Relaxed structures from a DFT study of Hf on W's site beside O on Se's site in free-standing monolayer 2H-WSe2

They can include metastable forms and reference structures, such as a clean host or a free molecule. Learned potentials proposed many of the starting structures, and made any amorphous part.

A slab (HfOSe71W35, charge +1, net moment 1 μB), relaxed in HSE06:
108
Lattice="19.7233 0 0 -9.8616 17.0809 0 0 0 19" pbc="T T F"
Se 0.005 2.015 7.68
Se 3.282 1.9 7.941
Se 16.445 1.902 7.936
Se -1.671 4.811 7.875
Se 1.673 4.813 7.874
Se 0.001 7.632 7.928
Se -4.879 16.118 7.946
Se 4.88 16.118 7.949
Se 6.575 1.908 7.976
Se 9.861 1.907 7.978
Se 13.147 1.905 7.97
Se 8.22 4.747 7.984
Se 11.5 4.748 7.981
Se 4.943 4.754 7.957
Se 14.779 4.752 7.952
Se -3.299 7.609 7.951
Se 3.298 7.608 7.956
Se 6.579 7.593 7.979
Se 9.861 7.59 7.988
Se 13.142 7.592 7.974
Se -4.928 10.431 7.974
Se 4.928 10.432 7.977
Se 8.217 10.431 7.986
Se 11.503 10.432 7.988
Se -1.644 10.452 7.959
Se 1.644 10.452 7.96
Se -6.54 13.251 7.961
Se -3.277 13.283 7.977
Se 0 13.29 7.968
Se 3.275 13.282 7.975
Se 6.542 13.252 7.964
Se 9.865 13.288 7.998
Se -8.141 16.082 7.96
Se -1.632 16.137 7.974
Se 1.629 16.137 7.972
Se 8.149 16.085 7.963
W -1.558 2.917 9.49
W 1.555 2.922 9.489
W 6.583 0.002 9.633
W 9.861 0.011 9.64
W 13.137 0.003 9.63
Hf 0.01 0.15 9.619
W 8.216 2.848 9.644
W 11.509 2.849 9.641
W 4.903 2.858 9.616
W 14.82 2.854 9.611
W -3.284 5.697 9.598
W 0.001 5.704 9.555
W 3.283 5.695 9.604
W 6.568 5.696 9.64
W 9.861 5.694 9.649
W 13.154 5.695 9.635
W -1.644 8.547 9.61
W 1.643 8.548 9.612
W 4.928 8.536 9.637
W 11.51 8.535 9.648
W 14.793 8.534 9.633
W -6.564 11.377 9.644
W -3.281 11.381 9.634
W -0.001 11.39 9.628
W 3.28 11.383 9.635
W 6.566 11.377 9.646
W 9.858 11.382 9.65
W -8.151 14.179 9.639
W -4.925 14.236 9.636
W -1.634 14.238 9.636
W 1.635 14.237 9.636
W 4.92 14.233 9.634
W 8.155 14.188 9.639
W -6.494 17.062 9.61
W 6.504 17.065 9.608
W 8.214 8.537 9.65
O -0.003 2.034 10.496
Se 3.172 1.917 11.213
Se 16.549 1.92 11.213
Se -1.606 4.728 11.23
Se 1.603 4.726 11.235
Se 6.546 1.909 11.29
Se 9.864 1.904 11.307
Se 13.177 1.908 11.287
Se 4.905 4.745 11.286
Se 8.211 4.745 11.307
Se 11.514 4.745 11.304
Se 14.817 4.743 11.279
Se -3.273 7.58 11.278
Se -0.001 7.577 11.254
Se 3.27 7.581 11.282
Se 6.565 7.587 11.308
Se 9.863 7.589 11.312
Se 13.158 7.584 11.305
Se -4.917 10.424 11.301
Se -1.638 10.429 11.29
Se 1.636 10.431 11.291
Se 4.917 10.427 11.303
Se 8.213 10.434 11.313
Se 11.509 10.433 11.309
Se -6.536 13.259 11.32
Se -3.277 13.282 11.295
Se 0 13.282 11.3
Se 3.275 13.283 11.297
Se 6.538 13.263 11.317
Se 9.865 13.298 11.289
Se -8.145 16.117 11.288
Se -4.898 16.133 11.306
Se -1.638 16.137 11.301
Se 1.638 16.137 11.299
Se 4.898 16.135 11.299
Se 8.15 16.122 11.284

A slab (HfOSe71W35), relaxed in HSE06:
108
Lattice="19.7233 0 0 -9.8616 17.0809 0 0 0 19" pbc="T T F"
Se 0 1.988 7.673
Se 3.292 1.916 7.931
Se 16.431 1.916 7.931
Se -1.669 4.78 7.902
Se 1.669 4.78 7.902
Se 0 7.621 7.936
Se 6.578 1.905 7.984
Se 9.862 1.907 7.996
Se 13.146 1.905 7.984
Se 8.223 4.748 7.99
Se 11.501 4.748 7.99
Se 4.946 4.752 7.968
Se 14.778 4.752 7.968
Se -3.293 7.601 7.959
Se 3.294 7.601 7.959
Se 6.579 7.593 7.985
Se 9.862 7.592 7.998
Se 13.144 7.593 7.985
Se -4.922 10.428 7.985
Se -1.642 10.447 7.969
Se 1.642 10.447 7.969
Se 4.922 10.428 7.986
Se 8.221 10.439 7.992
Se 11.503 10.439 7.992
Se -6.522 13.244 7.965
Se 6.522 13.244 7.966
Se -3.269 13.284 7.982
Se 0 13.289 7.981
Se 3.269 13.284 7.982
Se 9.862 13.318 8.015
Se -8.135 16.077 7.974
Se -4.887 16.13 7.974
Se -1.629 16.136 7.981
Se 1.63 16.136 7.981
Se 4.888 16.13 7.974
Se 8.135 16.077 7.974
W -1.578 2.865 9.506
W 1.578 2.865 9.506
W 3.326 0.022 9.612
W 6.596 0.003 9.643
W 13.127 0.003 9.643
W 16.397 0.022 9.612
Hf 0 0.2 9.621
W 4.906 2.855 9.625
W 14.817 2.855 9.625
W -3.283 5.698 9.61
W 0 5.7 9.566
W 3.283 5.698 9.61
W 6.575 5.697 9.645
W 13.148 5.697 9.645
W -4.924 8.53 9.641
W -1.642 8.542 9.619
W 1.642 8.542 9.619
W 4.924 8.53 9.642
W -6.564 11.375 9.65
W -3.276 11.385 9.642
W 0 11.386 9.637
W 3.276 11.385 9.642
W 6.564 11.375 9.65
W -8.115 14.194 9.644
W -4.913 14.225 9.642
W -1.635 14.24 9.646
W 1.636 14.24 9.646
W 4.913 14.225 9.643
W 8.115 14.194 9.644
W 9.862 0.002 9.652
W 8.212 2.854 9.653
W 11.512 2.854 9.653
W 9.862 5.694 9.656
W 8.214 8.544 9.654
W 11.51 8.544 9.654
W 9.862 11.397 9.654
O 0 2.025 10.526
Se 3.184 1.934 11.245
Se 16.539 1.935 11.245
Se -1.605 4.708 11.228
Se 1.605 4.708 11.228
Se 6.548 1.907 11.3
Se 9.862 1.905 11.312
Se 13.176 1.907 11.3
Se 4.909 4.746 11.288
Se 8.211 4.748 11.316
Se 11.512 4.748 11.315
Se 14.814 4.746 11.288
Se -3.268 7.576 11.289
Se 0 7.569 11.263
Se 3.268 7.576 11.289
Se 6.566 7.589 11.311
Se 9.862 7.594 11.314
Se 13.158 7.589 11.311
Se -4.914 10.422 11.305
Se -1.636 10.426 11.297
Se 1.636 10.425 11.297
Se 4.914 10.422 11.305
Se 8.217 10.442 11.315
Se 11.507 10.442 11.314
Se -6.52 13.252 11.326
Se -3.271 13.283 11.307
Se 0 13.28 11.306
Se 3.271 13.283 11.307
Se 6.52 13.252 11.327
Se 9.862 13.326 11.279
Se -8.145 16.111 11.272
Se -4.911 16.146 11.293
Se -1.637 16.135 11.314
Se 1.637 16.135 11.314
Se 4.911 16.146 11.293
Se 8.145 16.111 11.273

A slab (HfOSe71W35, net moment 2 μB), relaxed in HSE06:
108
Lattice="19.7233 0 0 -9.8616 17.0809 0 0 0 19" pbc="T T F"
Se 0 2 7.677
Se 3.274 1.899 7.945
Se 16.428 1.917 7.917
Se -1.672 4.779 7.899
Se 1.666 4.809 7.875
Se -0.005 7.626 7.933
Se -4.881 16.115 7.946
Se 8.156 16.075 7.928
Se 6.573 1.904 7.975
Se 9.863 1.906 7.984
Se 13.146 1.906 7.974
Se 8.22 4.746 7.987
Se 11.501 4.748 7.985
Se 4.941 4.751 7.955
Se 14.779 4.755 7.962
Se -3.297 7.604 7.956
Se 3.294 7.606 7.959
Se 6.578 7.593 7.98
Se 9.862 7.591 7.993
Se 13.144 7.593 7.983
Se -4.927 10.43 7.982
Se -1.645 10.449 7.967
Se 4.926 10.433 7.979
Se 8.218 10.432 7.987
Se 11.505 10.434 7.991
Se 1.643 10.451 7.964
Se -6.54 13.253 7.963
Se -3.276 13.282 7.981
Se 0.002 13.29 7.974
Se 3.278 13.287 7.975
Se 6.541 13.253 7.96
Se 9.863 13.289 8.001
Se -8.15 16.085 7.961
Se -1.63 16.136 7.978
Se 1.636 16.136 7.972
Se 4.906 16.133 7.962
W -1.58 2.852 9.499
W 1.543 2.919 9.49
W 6.581 0 9.634
W 9.866 0.006 9.642
W 13.138 0.003 9.631
W 16.418 0.031 9.596
Hf -0.036 0.157 9.602
W 8.212 2.846 9.644
W 4.904 2.858 9.614
W 11.51 2.853 9.645
W 14.817 2.855 9.615
W -3.283 5.701 9.607
W 0.003 5.702 9.56
W 3.281 5.691 9.602
W 6.566 5.694 9.638
W 13.149 5.695 9.641
W -4.925 8.533 9.64
W -1.646 8.542 9.616
W 1.638 8.546 9.615
W 4.927 8.535 9.637
W -6.563 11.38 9.648
W -3.281 11.382 9.64
W 0 11.389 9.632
W 3.28 11.387 9.636
W 6.566 11.378 9.644
W -8.149 14.184 9.639
W -4.923 14.235 9.638
W -1.635 14.237 9.64
W 1.639 14.24 9.638
W 4.925 14.23 9.632
W 8.15 14.197 9.632
W -6.498 17.054 9.609
W 9.861 5.693 9.651
W 8.213 8.538 9.651
W 11.509 8.539 9.652
W 9.858 11.381 9.65
O 0.025 2.027 10.513
Se 3.168 1.916 11.206
Se 16.536 1.929 11.237
Se -1.606 4.699 11.222
Se 1.602 4.723 11.237
Se 6.542 1.907 11.289
Se 9.863 1.903 11.306
Se 13.177 1.905 11.29
Se 4.903 4.741 11.284
Se 8.208 4.743 11.305
Se 11.511 4.745 11.31
Se 14.815 4.743 11.282
Se -3.27 7.577 11.288
Se -0.003 7.571 11.259
Se 3.269 7.577 11.279
Se 6.563 7.586 11.306
Se 9.86 7.59 11.312
Se 13.157 7.586 11.308
Se -4.917 10.425 11.305
Se -1.637 10.428 11.293
Se 1.638 10.43 11.292
Se 4.917 10.429 11.301
Se 8.212 10.436 11.312
Se 11.507 10.438 11.312
Se -6.54 13.266 11.323
Se -3.277 13.283 11.299
Se 0.003 13.283 11.3
Se 3.281 13.288 11.297
Se 6.541 13.268 11.314
Se 9.859 13.304 11.281
Se -8.162 16.13 11.283
Se -4.902 16.133 11.307
Se -1.637 16.137 11.301
Se 1.646 16.137 11.303
Se 8.164 16.119 11.294
Se 4.933 16.152 11.278

A slab (HfOSe71W35), relaxed in HSE06:
108
Lattice="19.7233 0 0 -9.8616 17.0809 0 0 0 19" pbc="T T F"
Se -0.003 2.008 7.677
Se 3.274 1.9 7.947
Se 16.427 1.916 7.922
Se -1.674 4.783 7.902
Se 1.666 4.809 7.882
Se -0.005 7.627 7.937
Se 8.147 16.075 7.937
Se 6.575 1.903 7.979
Se 9.863 1.906 7.989
Se 13.146 1.907 7.979
Se 8.221 4.746 7.991
Se 11.501 4.748 7.989
Se 4.942 4.751 7.96
Se 14.778 4.755 7.967
Se -3.297 7.604 7.961
Se 3.294 7.607 7.962
Se 6.579 7.593 7.984
Se 9.862 7.591 7.997
Se 13.144 7.593 7.989
Se -4.926 10.43 7.986
Se -1.644 10.449 7.972
Se 4.925 10.432 7.983
Se 8.218 10.433 7.992
Se 11.505 10.435 7.995
Se 1.643 10.45 7.969
Se -6.538 13.251 7.972
Se -3.273 13.28 7.984
Se 0.002 13.289 7.979
Se 3.276 13.286 7.98
Se 6.539 13.252 7.967
Se 9.86 13.292 8.004
Se -8.146 16.085 7.971
Se -4.877 16.114 7.955
Se -1.628 16.135 7.982
Se 1.635 16.136 7.978
Se 4.9 16.132 7.966
W -1.578 2.857 9.5
W 1.548 2.915 9.495
W 6.587 0.001 9.639
W 9.866 0.005 9.648
W 13.136 0.003 9.636
W 16.408 0.028 9.601
Hf -0.04 0.16 9.605
W 8.212 2.848 9.649
W 4.903 2.856 9.618
W 11.51 2.853 9.65
W 14.817 2.856 9.62
W -3.284 5.702 9.611
W 0.001 5.703 9.564
W 3.283 5.693 9.606
W 6.567 5.694 9.642
W 13.148 5.695 9.646
W -4.925 8.533 9.645
W -1.646 8.542 9.621
W 1.638 8.545 9.619
W 4.927 8.535 9.641
W -3.281 11.382 9.645
W 0.001 11.388 9.637
W 3.28 11.386 9.641
W 6.564 11.376 9.649
W -8.152 14.189 9.643
W -4.916 14.231 9.643
W -1.635 14.236 9.645
W 1.638 14.24 9.643
W 4.922 14.232 9.637
W 8.151 14.194 9.637
W -6.501 17.058 9.613
W 9.861 5.693 9.656
W 8.214 8.538 9.655
W 11.507 8.54 9.657
W -6.563 11.376 9.653
W 9.86 11.386 9.654
O 0.026 2.027 10.508
Se 3.169 1.918 11.214
Se 16.537 1.929 11.239
Se -1.607 4.702 11.225
Se 1.604 4.725 11.237
Se 6.543 1.906 11.294
Se 9.862 1.903 11.31
Se 13.177 1.906 11.295
Se 4.904 4.741 11.287
Se 8.208 4.744 11.31
Se 11.511 4.745 11.314
Se 14.815 4.743 11.287
Se -3.271 7.577 11.293
Se -0.003 7.571 11.264
Se 3.27 7.577 11.284
Se 6.564 7.586 11.31
Se 9.86 7.59 11.317
Se 13.157 7.587 11.313
Se -4.917 10.425 11.311
Se -1.636 10.428 11.298
Se 1.638 10.429 11.297
Se 4.916 10.427 11.306
Se 8.213 10.437 11.315
Se 11.507 10.438 11.317
Se -6.538 13.263 11.323
Se -3.274 13.281 11.306
Se 0.003 13.282 11.306
Se 3.28 13.287 11.302
Se 6.538 13.265 11.317
Se 9.856 13.306 11.288
Se -8.158 16.128 11.278
Se -4.898 16.133 11.308
Se -1.636 16.136 11.307
Se 1.645 16.137 11.309
Se 8.155 16.119 11.292
Se 4.927 16.151 11.285

A slab (HfOSe71W35, charge +2), relaxed in HSE06:
108
Lattice="19.7233 0 0 -9.8616 17.0809 0 0 0 19" pbc="T T F"
Se -0.002 2.007 7.673
Se -1.666 4.827 7.847
Se 3.3 1.918 7.909
Se 16.456 1.887 7.931
Se 14.778 4.749 7.939
Se 1.679 4.783 7.886
Se 4.946 4.756 7.949
Se -3.296 7.608 7.94
Se 0.006 7.632 7.913
Se 3.301 7.608 7.935
Se 1.644 10.448 7.948
Se -1.641 10.455 7.942
Se -6.528 13.247 7.945
Se 6.525 13.239 7.95
Se -8.149 16.071 7.948
Se 4.865 16.11 7.937
Se 6.581 1.907 7.961
Se 9.856 1.908 7.968
Se 13.151 1.907 7.965
Se 11.502 4.745 7.971
Se 8.225 4.751 7.968
Se 6.581 7.59 7.966
Se 9.859 7.592 7.978
Se 13.144 7.595 7.957
Se -4.928 10.433 7.963
Se 4.925 10.427 7.97
Se 8.221 10.436 7.979
Se 11.502 10.433 7.973
Se -3.272 13.286 7.959
Se -0.004 13.291 7.956
Se 3.272 13.282 7.971
Se 9.854 13.308 7.997
Se -4.899 16.137 7.957
Se -1.632 16.139 7.956
Se 1.626 16.137 7.966
Se 8.137 16.083 7.998
W 1.58 2.855 9.489
W -1.556 2.951 9.47
W -0.001 5.705 9.542
W 3.31 0.036 9.595
W 6.596 0.004 9.622
W 9.856 0.01 9.631
W 13.138 0.005 9.626
Hf 0.052 0.18 9.635
W 11.507 2.844 9.632
W 4.911 2.855 9.607
W 8.213 2.859 9.633
W 14.836 2.851 9.602
W -3.283 5.685 9.582
W 3.285 5.711 9.592
W 6.578 5.694 9.629
W 9.863 5.693 9.638
W 13.156 5.701 9.622
W 1.649 8.542 9.6
W 4.928 8.528 9.627
W 8.211 8.541 9.64
W 11.513 8.536 9.636
W 14.793 8.533 9.62
W -1.639 8.554 9.596
W -3.276 11.384 9.621
W 0 11.389 9.617
W 3.275 11.379 9.627
W 6.566 11.375 9.639
W 9.866 11.393 9.642
W 13.151 11.379 9.631
W -8.126 14.178 9.629
W -4.918 14.227 9.623
W -1.638 14.243 9.625
W 1.627 14.235 9.629
W 4.924 14.234 9.632
W 8.114 14.172 9.64
W 6.469 17.044 9.614
O -0.053 2.045 10.489
Se 3.192 1.939 11.235
Se 16.566 1.914 11.202
Se -1.603 4.741 11.223
Se 1.608 4.709 11.206
Se 0.001 7.577 11.243
Se 6.552 1.907 11.283
Se 9.857 1.907 11.298
Se 13.181 1.914 11.278
Se 4.908 4.749 11.271
Se 8.215 4.749 11.302
Se 11.516 4.744 11.293
Se 14.819 4.745 11.268
Se -3.269 7.577 11.26
Se 3.271 7.581 11.279
Se 6.567 7.583 11.3
Se 9.863 7.59 11.3
Se 13.162 7.588 11.297
Se -4.916 10.425 11.285
Se -1.636 10.431 11.281
Se 1.633 10.425 11.282
Se 4.912 10.419 11.294
Se 8.219 10.435 11.303
Se 11.511 10.432 11.301
Se 6.518 13.244 11.327
Se -6.52 13.253 11.312
Se -3.273 13.283 11.287
Se -0.007 13.28 11.291
Se 3.268 13.279 11.289
Se 9.861 13.313 11.277
Se -8.14 16.096 11.28
Se -1.64 16.137 11.297
Se 1.63 16.137 11.292
Se 4.874 16.126 11.312
Se 8.135 16.112 11.266
Se -4.917 16.152 11.27

A slab (HfOSe71W35, charge -1, net moment 1 μB), relaxed in r2SCAN+rVV10:
108
Lattice="19.7951 0 0 -9.8975 17.143 0 0 0 19" pbc="T T F"
Se 0 1.99 7.67
Se 3.299 1.919 7.933
Se 16.497 1.919 7.934
Se -1.672 4.795 7.906
Se 1.672 4.795 7.906
Se 0 7.646 7.946
Se -8.187 16.14 7.944
Se 8.186 16.14 7.945
Se 6.598 1.91 7.987
Se 9.898 1.911 8
Se 13.198 1.91 7.988
Se 4.959 4.768 7.974
Se 8.251 4.764 7.999
Se 11.545 4.763 7.999
Se 14.836 4.768 7.975
Se -3.304 7.628 7.971
Se 3.305 7.629 7.97
Se 6.602 7.621 7.996
Se 9.898 7.619 8.006
Se 13.194 7.621 7.996
Se -4.943 10.47 7.993
Se -1.649 10.485 7.98
Se 1.65 10.485 7.98
Se 4.943 10.47 7.993
Se 8.248 10.474 8.001
Se 11.547 10.475 8.001
Se -6.567 13.304 7.978
Se -3.288 13.332 7.989
Se 0 13.337 7.988
Se 3.289 13.332 7.989
Se 6.567 13.304 7.978
Se 9.897 13.343 8.008
Se -4.918 16.186 7.969
Se -1.64 16.193 7.987
Se 1.641 16.193 7.988
Se 4.919 16.186 7.971
W -1.567 2.866 9.508
W 1.568 2.866 9.507
W 3.324 0.013 9.608
W 6.608 0 9.647
W 13.187 0 9.648
W 16.472 0.013 9.609
Hf 0 0.167 9.593
W 4.921 2.862 9.629
W 14.874 2.862 9.63
W -3.291 5.715 9.621
W 0 5.717 9.575
W 3.291 5.715 9.62
W -1.647 8.572 9.632
W 1.647 8.571 9.632
W 0 11.429 9.649
W -8.189 14.257 9.646
W -4.938 14.284 9.649
W 4.939 14.284 9.649
W 8.189 14.257 9.646
W 9.898 0.001 9.659
W 8.241 2.859 9.66
W 11.555 2.859 9.661
W 6.595 5.715 9.656
W 9.898 5.713 9.667
W 13.201 5.715 9.656
W -4.94 8.565 9.654
W 4.941 8.565 9.654
W 8.245 8.572 9.667
W 11.551 8.572 9.667
W -6.587 11.42 9.661
W -3.292 11.427 9.654
W 3.292 11.427 9.654
W 6.587 11.42 9.661
W 9.898 11.431 9.664
W -1.644 14.289 9.655
W 1.645 14.289 9.655
O 0 2.017 10.533
Se 3.186 1.929 11.243
Se 16.609 1.93 11.244
Se -1.607 4.712 11.241
Se 1.608 4.712 11.24
Se 6.565 1.91 11.308
Se 9.898 1.908 11.323
Se 13.23 1.91 11.309
Se 4.922 4.756 11.299
Se 8.239 4.76 11.326
Se 11.556 4.76 11.327
Se 14.873 4.756 11.3
Se -3.279 7.601 11.304
Se 0 7.592 11.278
Se 3.28 7.601 11.303
Se 6.588 7.615 11.324
Se 9.898 7.619 11.33
Se 13.207 7.615 11.325
Se -4.935 10.466 11.321
Se -1.644 10.465 11.311
Se 1.644 10.465 11.311
Se 4.935 10.466 11.321
Se 8.245 10.48 11.328
Se 11.55 10.48 11.328
Se -6.569 13.321 11.328
Se -3.293 13.335 11.317
Se 0 13.331 11.319
Se 3.293 13.335 11.318
Se 6.569 13.321 11.329
Se 9.898 13.361 11.299
Se -8.208 16.194 11.292
Se -4.949 16.208 11.3
Se -1.65 16.194 11.321
Se 1.65 16.194 11.322
Se 4.949 16.207 11.301
Se 8.209 16.194 11.293

A slab (HfOSe71W35, charge -1, net moment 1 μB), relaxed in HSE06:
108
Lattice="19.7233 0 0 -9.8616 17.0809 0 0 0 19" pbc="T T F"
Se 0 1.987 7.676
Se 3.288 1.914 7.934
Se 16.435 1.914 7.934
Se -1.666 4.777 7.907
Se 1.666 4.777 7.907
Se 0 7.619 7.945
Se -8.153 16.079 7.946
Se 8.153 16.078 7.946
Se 6.575 1.904 7.986
Se 9.862 1.904 7.998
Se 13.149 1.904 7.986
Se 8.221 4.747 7.997
Se 11.502 4.747 7.997
Se 4.942 4.752 7.973
Se 14.781 4.752 7.973
Se -3.292 7.6 7.969
Se 3.292 7.6 7.969
Se 6.577 7.593 7.994
Se 9.862 7.592 8.004
Se 13.146 7.593 7.994
Se -4.924 10.431 7.992
Se -1.643 10.447 7.978
Se 1.643 10.447 7.978
Se 4.924 10.431 7.992
Se 8.218 10.436 7.999
Se 11.506 10.436 7.999
Se -6.539 13.254 7.973
Se -3.276 13.285 7.987
Se 0 13.289 7.986
Se 3.276 13.285 7.988
Se 6.539 13.254 7.973
Se 9.862 13.296 8.012
Se -4.902 16.129 7.971
Se -1.634 16.135 7.986
Se 1.634 16.135 7.986
Se 4.902 16.129 7.971
W -1.568 2.858 9.509
W 1.568 2.858 9.508
W 3.314 0.018 9.607
W 6.585 0 9.643
W 13.139 0 9.643
W 16.41 0.018 9.607
Hf 0 0.173 9.597
W 4.906 2.855 9.625
W 14.817 2.855 9.625
W -3.28 5.695 9.617
W 0 5.698 9.573
W 3.28 5.695 9.617
W -4.923 8.533 9.649
W -1.641 8.541 9.627
W 1.641 8.541 9.627
W 4.923 8.533 9.649
W -3.279 11.386 9.648
W 0 11.387 9.643
W 3.279 11.386 9.648
W -8.148 14.2 9.643
W -4.921 14.23 9.644
W -1.638 14.238 9.65
W 1.638 14.238 9.65
W 4.921 14.23 9.645
W 8.148 14.2 9.643
W 9.862 0.001 9.653
W 8.211 2.85 9.655
W 11.512 2.85 9.655
W 6.572 5.695 9.65
W 9.862 5.693 9.662
W 13.152 5.695 9.651
W 8.214 8.541 9.661
W 11.509 8.541 9.661
W -6.562 11.378 9.655
W 6.562 11.378 9.656
W 9.862 11.386 9.658
O 0 2.017 10.533
Se 3.181 1.926 11.239
Se 16.543 1.926 11.239
Se -1.603 4.699 11.236
Se 1.604 4.698 11.236
Se 6.543 1.904 11.3
Se 9.862 1.901 11.314
Se 13.18 1.904 11.3
Se 4.906 4.741 11.292
Se 8.21 4.744 11.318
Se 11.513 4.744 11.318
Se 14.817 4.741 11.292
Se -3.268 7.574 11.295
Se 0 7.566 11.27
Se 3.268 7.574 11.295
Se 6.564 7.588 11.316
Se 9.862 7.591 11.321
Se 13.159 7.588 11.316
Se -4.916 10.427 11.312
Se -1.637 10.428 11.302
Se 1.637 10.428 11.302
Se 4.916 10.427 11.312
Se 8.215 10.441 11.32
Se 11.509 10.441 11.32
Se -6.54 13.268 11.324
Se -3.279 13.287 11.309
Se 0 13.282 11.31
Se 3.279 13.287 11.309
Se 6.54 13.268 11.324
Se 9.862 13.312 11.286
Se -8.17 16.126 11.292
Se -4.931 16.149 11.292
Se -1.644 16.136 11.313
Se 1.644 16.136 11.313
Se 4.931 16.149 11.292
Se 8.171 16.126 11.292

A slab (HfOSe71W35, charge -2), relaxed in r2SCAN+rVV10:
108
Lattice="19.7951 0 0 -9.8975 17.143 0 0 0 19" pbc="T T F"
Se -0.003 1.983 7.681
Se 3.291 1.918 7.938
Se 16.503 1.919 7.944
Se -1.667 4.788 7.919
Se 1.667 4.788 7.917
Se -8.201 16.148 7.916
Se 8.196 16.148 7.918
Se 6.595 1.906 7.979
Se 9.899 1.906 7.991
Se 13.203 1.908 7.985
Se 4.953 4.766 7.971
Se 8.249 4.761 7.99
Se 11.548 4.762 7.993
Se 14.843 4.767 7.977
Se -3.301 7.624 7.976
Se 0 7.639 7.954
Se 3.301 7.625 7.972
Se 6.598 7.621 7.989
Se 9.898 7.62 7.994
Se 13.198 7.621 7.992
Se -4.945 10.473 7.988
Se -1.65 10.481 7.98
Se 1.65 10.481 7.98
Se 4.945 10.474 7.987
Se 8.246 10.477 7.994
Se 11.549 10.477 7.994
Se -6.589 13.32 7.979
Se -3.295 13.33 7.983
Se 0.001 13.333 7.984
Se 3.296 13.332 7.985
Se 6.588 13.321 7.98
Se 9.897 13.331 7.989
Se -4.929 16.183 7.96
Se -1.643 16.188 7.982
Se 1.646 16.189 7.984
Se 4.929 16.186 7.966
W -1.557 2.86 9.52
W 1.556 2.858 9.517
W 3.317 0.003 9.602
W 16.478 0.006 9.608
Hf -0.001 0.128 9.574
W 4.924 2.862 9.625
W 14.873 2.864 9.632
W -3.289 5.713 9.629
W 0 5.714 9.588
W 3.292 5.712 9.623
W 6.593 5.713 9.647
W -1.645 8.57 9.636
W 1.647 8.569 9.635
W 4.941 8.568 9.649
W -3.295 11.426 9.65
W 0 11.428 9.646
W 3.295 11.426 9.649
W -8.235 14.266 9.639
W -4.944 14.287 9.642
W -1.646 14.284 9.648
W 1.647 14.285 9.649
W 4.945 14.287 9.644
W 8.234 14.266 9.64
W -3.297 17.138 9.639
W 3.297 17.14 9.643
W 8.241 2.855 9.65
W 11.555 2.856 9.653
W 9.898 5.713 9.656
W 13.202 5.714 9.652
W -4.94 8.568 9.652
W 8.245 8.571 9.656
W 11.55 8.572 9.657
W -6.587 11.426 9.654
W 6.587 11.427 9.654
W 9.898 11.431 9.654
W 0 17.141 9.65
O -0.001 2.008 10.546
Se 3.189 1.92 11.237
Se 16.607 1.921 11.244
Se 6.567 1.905 11.3
Se 9.897 1.904 11.314
Se 13.227 1.906 11.305
Se -1.608 4.708 11.255
Se 1.612 4.707 11.251
Se 4.927 4.753 11.297
Se 8.24 4.758 11.315
Se 11.553 4.759 11.317
Se 14.869 4.756 11.303
Se -3.283 7.604 11.305
Se 0.001 7.593 11.285
Se 3.284 7.602 11.302
Se 6.59 7.615 11.314
Se 9.897 7.619 11.319
Se 13.205 7.617 11.317
Se -4.94 10.473 11.317
Se -1.645 10.469 11.309
Se 1.646 10.467 11.308
Se 4.94 10.471 11.316
Se 8.245 10.48 11.317
Se 11.55 10.481 11.318
Se -6.593 13.338 11.313
Se -3.3 13.336 11.311
Se 0 13.331 11.313
Se 3.3 13.335 11.312
Se 6.593 13.337 11.316
Se 9.897 13.348 11.305
Se -8.228 16.211 11.307
Se -4.959 16.205 11.296
Se -1.653 16.191 11.311
Se 1.652 16.191 11.313
Se 4.959 16.205 11.299
Se 8.227 16.21 11.31
